Crystal & Case & Method & Remark & Result \\
\hline
unsupported 2-cation-layer HfO2 (-111) slab cleaved from the monoclinic P21/c phase & surface oxygen replaced by fluorine (2 F per O), 4 O exchanged per side per 44 Å² & r²SCAN+rVV10 & the same calculation in HSE06 missed its lab check; it may have no barrier to the lower form; only metastable; the k-mesh can miss a band edge & ionization energy from the bulk VBM averaged over both surfaces 10.09 eV \\
polar o-phase (Pca21) Hf0.5Zr0.5O2 (011) film with 8 layers of metal ions and vacuum on both sides & polar axis along c, alternating Hf and Zr planes, 2 H2O adsorbed on each surface and 1 H⁺ transferred from the positive to the negative surface per 37 Å² cell & one-shot HSE06 on r²SCAN+rVV10 orbitals and geometries & not checked against measurements; sensitive to the arrangement of H; the k-mesh can miss a band edge & ionization energy at the positive polar face 7.95 eV; ionisation energy I of the surface with negative bound charge 6.58 eV; electron affinity χ of the positively poled surface 2.39 eV; electron affinity of the negative polar surface 1.03 eV; calculated band gap E_g (counting any surface states) 5.56 eV \\
polar o-phase (Pca21) ZrO2 (001) film with 3 layers of metal ions and vacuum on both sides & 1 O²⁻ relocated to the positive face from the negative face for every 53 Å², 1 by 2 surface cell, polar direction parallel to c & one-shot HSE06 on r²SCAN+rVV10 orbitals and geometries & not checked against measurements; it may have no barrier to the lower form; only metastable; the k-mesh can miss a band edge & ionization energy at the positive polar face 8.56 eV; ionisation energy I of the surface with negative bound charge 7.86 eV; electron affinity χ of the positively poled surface 4.00 eV; electron affinity of the negative polar surface 3.31 eV; calculated band gap E_g (counting any surface states) 4.56 eV \\
free-standing rutile (P42/mnm) TiO2(110) slab with 4 cation layers & 2×1 cell of area 38 Å², 2 O on each side replaced one-for-one with NH & HSE06 on r²SCAN+rVV10 geometries & this method missed its lab check; sensitive to the arrangement of H; the k-mesh can miss a band edge & ionization energy from the bulk VBM averaged over both surfaces 6.50 eV \\